[r2SCAN] Cu6InSn (Pmm2, No. 25): nearest neighbours (Cu–Cu) = 2.54 Å, nearest neighbours (Cu–In) = 2.71 Å, nearest neighbours (Cu–Sn) = 2.71 Å
[r2SCAN+rVV10] Ag4SBr2 (P21/m, No. 11): nearest neighbours (Ag–S) = 2.42 Å, nearest neighbours (Ag–Br) = 2.57 Å
[r2SCAN+rVV10] LaTiSb2 (P4/nmm, No. 129): nearest neighbours (Ti–Sb) = 2.85 Å, nearest neighbours (Sb–Sb) = 3.05 Å, nearest neighbours (La–Sb) = 3.31 Å
[r2SCAN] BaMnAgAs2 (I-4m2): nearest neighbours (Ag–As) = 2.61 Å, nearest neighbours (Mn–As) = 2.61 Å, nearest neighbours (Ba–As) = 3.50 Å
[r2SCAN+U] CaCoRuO6 (P312): nearest neighbours (Co–O) = 1.86 Å, nearest neighbours (Ru–O) = 1.88 Å, nearest neighbours (Ca–O) = 2.38 Å
[r2SCAN] Mg2Cu2Al3 (C2/m, No. 12): nearest neighbours (Cu–Al) = 2.44 Å, nearest neighbours (Mg–Cu) = 2.67 Å
[r2SCAN+U] Cs3MoF8 (I-42m, No. 121): nearest neighbours (Mo–F) = 1.99 Å, nearest neighbours (Cs–F) = 2.93 Å
[r2SCAN] BaAg3Au (I4mm, No. 107): nearest neighbours (Ag–Au) = 2.72 Å, nearest neighbours (Ag–Ag) = 2.76 Å, nearest neighbours (Ba–Au) = 3.45 Å
[r2SCAN+rVV10] C13H16F3NO (P-1): nearest neighbours (H–N) = 1.02 Å, nearest neighbours (C–H) = 1.08 Å, nearest neighbours (C–O) = 1.23 Å, nearest neighbours (C–F) = 1.35 Å, nearest neighbours (C–C) = 1.39 Å
[r2SCAN] Y3SiO (Pnma, No. 62): nearest neighbours (Y–O) = 2.40 Å, nearest neighbours (Y–Si) = 2.83 Å
[r2SCAN] RhSi4 (P3121, No. 152): nearest neighbours (Si–Si) = 2.41 Å, nearest neighbours (Rh–Si) = 2.42 Å
[r2SCAN] Sr2Ni4InGe3 (P-4m2, No. 115): nearest neighbours (Ni–Ge) = 2.41 Å, nearest neighbours (Ni–In) = 2.55 Å, nearest neighbours (Sr–Ni) = 3.20 Å